Calculated properties

* MgMnRh₂ intermetallic in Fm3̄m: r²SCAN-L (remark: not the ground state) density of states N(E) averaged over approximately E_F ± 0.2 eV 1.010 states/eV per atom, average v_F 2.756 10⁵ m/s, spin polarization near the Fermi level 56.29 %, maximum spin magnetic moment on a single atom 3.649 μB
* Sb₄AlP₅ in I4̄m2, lattice parameters set to In₄AlP₅ values: r²SCAN density of states N(E) averaged over approximately E_F ± 0.2 eV 0.441 states/eV per atom
* Ni₂AuIn₂ intermetallic in P3m1: DFT-LDA density of states N(E) averaged over approximately E_F ± 0.2 eV 0.498 states/eV per atom
* Ti4Fe in I4/m: r²SCAN density of states N(E) averaged over approximately E_F ± 0.2 eV 1.213 states/eV per atom
* cobalt tin oxide CoSnO₃ in R3̄, -1% uniaxial strain parallel to [0001]: DFT-LDA density of states N(E) averaged over approximately E_F ± 0.2 eV 0.887 states/eV per atom, spin polarization near the Fermi level -99.72 %, maximum spin magnetic moment on a single atom 2.545 μB
* RuAl₃ intermetallic in P6₃/mmc: TM density of states N(E) averaged over approximately E_F ± 0.2 eV 0.271 states/eV per atom
* scandium zinc selenide Sc₆ZnSe₂ in P6̄2m: OFR2 density of states N(E) averaged over approximately E_F ± 0.2 eV 1.235 states/eV per atom
* titanium cobalt boride TiCo₃B₂ in P6/mmm: PBEsol+SOC density of states N(E) averaged over approximately E_F ± 0.2 eV 0.612 states/eV per atom, maximum spin magnetic moment on a single atom 0.055 μB, highest atom-resolved orbital moment m_L in absolute value 0.000 μB